With PBEsol, we obtain for AgRb2AsO4 (space group No. 11) a unit-cell parameter a of 5.889 Å, a b of 5.936 Å, a lattice constant c of 8.049 Å, a density of 4.938 g/cm^3, an avg. NN distance r_NN of 2.071 Å and a ∠(a, c) of the conventional cell of 93.19 °.

Calculations on NiCoTe2 (space group No. 164) (under uniaxial strain of -1% in the [0001] direction) with PBE yield a unit-cell parameter a of 3.984 Å, a lattice constant c of 5.236 Å, a density of 8.601 g/cm^3, an avg. NN distance r_NN of 2.618 Å and an average lateral strain of 0.297 %.